Q: What does LDA give for N5Nb2V3 (P-6m2, hexagonal) (remark: doubtful: it includes the strain energy of another functional's geometry)?
A: The E_form is -1.51 eV per atom.

Task: estimate the HSE06 result for AgCaMgSr (Cm, monoclinic) (remark: doubtful: it includes the strain energy of another functional's geometry).
Answer: E_form -0.12 eV per atom

Task: estimate the TM result for C8H6Te2 (P21/c, monoclinic) (remark: doubtful: it includes the strain energy of another functional's geometry).
Answer: E_form 0.18 eV per atom

Q: What does r2SCAN give for Co5Ir4Ni (P-6m2, hexagonal) (remark: doubtful: it includes the strain energy of another functional's geometry)?
A: The E_form is 0.08 eV per atom.

Q: What does optB88-vdW give for V2Cu3Pd3 (Fmmm) (remark: doubtful: it includes the strain energy of another functional's geometry)?
A: The E_form is 0.00 eV per atom.

Q: What does PBEsol give for HfRh6Sn (P4/mmm, tetragonal)?
A: The E_form is -0.52 eV per atom.

Q: What does PBEsol give for Ba2CdO6U (Fm-3m, cubic)?
A: The E_form is -2.74 eV per atom.

In the lab, BMn (Pnma) shows a formation enthalpy of -75.31 kJ/mol, or -0.3903 eV/atom (298 K).
Task: estimate the SevenNet-l3i5 (machine-learned potential) result for β-BMn.
Answer: E_form -0.30 eV per atom

Task: estimate the r2SCAN-L result for CdO8Zn7 (P3m1, trigonal) (remark: doubtful: it includes the strain energy of another functional's geometry).
Answer: E_form -1.51 eV per atom

Q: What does WC give for MgAu2Ga (Fm-3m)?
A: The E_form is -0.42 eV per atom.

Q: What does PBEsol give for Ga2IrO6 (Pnnm, orthorhombic)?
A: The E_form is -1.31 eV per atom.

Q: What does HSE06+D3(BJ) give for Mo2Se8Zr (P-3m1, trigonal)?
A: The E_form is -0.24 eV per atom.

Q: What does PBEsol+D3(BJ) give for Li2MgS4Sn (I-42m, tetragonal)?
A: The E_form is -1.18 eV per atom.

Task: estimate the r2SCAN result for K2NaZnF6 (I4/m) (remark: doubtful).
Answer: E_form -2.63 eV per atom

Task: estimate the RPA@PBEsol result for CrZn (P4/mmm, tetragonal) (remark: not the ground state; doubtful: it includes the strain energy of another functional's geometry).
Answer: E_form 0.18 eV per atom

Task: estimate the r2SCAN-L result for In3Se4 (R-3m) (remark: doubtful: it includes the strain energy of another functional's geometry).
Answer: E_form -0.61 eV per atom

Q: What does PET-OMat-S (machine-learned potential) give for Ge12SiSn (R3m, rhombohedral)?
A: The E_form is 0.03 eV per atom.

Q: What does PET-OMat-S (machine-learned potential) give for Pt2TaTi (P4/mmm, tetragonal)?
A: The E_form is -0.66 eV per atom.

Task: estimate the BEEF-vdW result for Mg8Pt4Pd2ZnIn (P2/m).
Answer: E_form -0.65 eV per atom

Task: estimate the PET-OMAD-S (machine-learned potential) result for Cd4S4TeZn (Imm2, orthorhombic).
Answer: E_form -0.58 eV per atom

Q: What does HSE06 give for Al3AsBP3 (P3m1, trigonal)?
A: The E_form is -0.39 eV per atom.

Task: estimate the PET-MAD-S 1.6 (machine-learned potential) result for GeS4Sb2 (R3m, rhombohedral) (remark: doubtful: it includes the strain energy of another functional's geometry).
Answer: E_form -0.21 eV per atom

Q: What does r2SCAN give for CaCu2GeTe4 (I-4, tetragonal)?
A: The E_form is -0.42 eV per atom.

Task: estimate the PET-MAD-S 1.6 (machine-learned potential) result for Ag3GeS4 (Pmn21, orthorhombic).
Answer: E_form -0.25 eV per atom